Q: What does PBE0-D3(BJ)/SMD//B3LYP-D4 give for the reaction of liquid water with Si(GeH<sub>3</sub>)(SiH<sub>3</sub>)(OH)-H (a cluster model of SiGe) that breaks the Si-H bond (associative reaction in pure water with 3 more waters included explicitly, alternative to the lowest route found) (remark: this method missed its lab check; a structure keeps a stray imaginary mode)?
A: The Gibbs energy barrier at 25 °C (largest rise from the reactants or any minimum reached first) is 97.7 kJ/mol.